{"compound": "layered LiRhO2", "space_group": "R-3m, no. 166", "system": "Cd_{Li}, substitution level 1/13", "method": "r2SCAN", "remark": "doubtful", "substitutional energy [eV]": 4.01}
{"compound": "In6AlPSb6", "space_group": "P1, no. 1", "system": "Pb_{In} (site 3 of 3), substitution level 1/12", "method": "PBEsol", "remark": "doubtful", "substitutional energy [eV]": 0.88}
{"compound": "zinc-blende aluminum arsenide", "system": "O_{i}^×, 32-atom simulation cell, Al-rich chemical potentials", "method": "SevenNet-l3i5 (machine-learned potential)", "remark": "doubtful", "E_f [eV]": -1.42}
{"compound": "BaAgSb", "system": "(100)-cut slab, ≈7-Å-thick layer with the outermost Ag substituted by Cu, indices in the ordered crystal's lattice basis", "method": "PBEsol", "net magnetization [Bohr magnetons per atom]": 0.02}
{"compound": "YSbS3", "space_group": "P21/m", "system": "(010) surface, 10.1 Å film", "method": "HISS", "ionization energy [eV]": 5.62}
{"compound": "CaAl4", "space_group": "I4/mmm, no. 139", "system": "Sc_{Ca}, substitution level 1/9", "method": "AM05", "remark": "doubtful: it includes the strain energy of another functional's geometry", "substitutional energy [eV]": 0.73}
{"compound": "tetragonal lead titanate", "system": "Li_{Ti}, substitution level 1/6", "method": "LDA", "remark": "doubtful: it includes the strain energy of another functional's geometry", "substitutional energy [eV]": 8.42}
{"compound": "MgPd14In", "space_group": "P4/mmm, no. 123", "system": "H_{i}^×, 32-atom host supercell", "method": "HSE06", "average DOS within approximately ±0.4 eV of the Fermi level [states/eV per atom]": 0.750}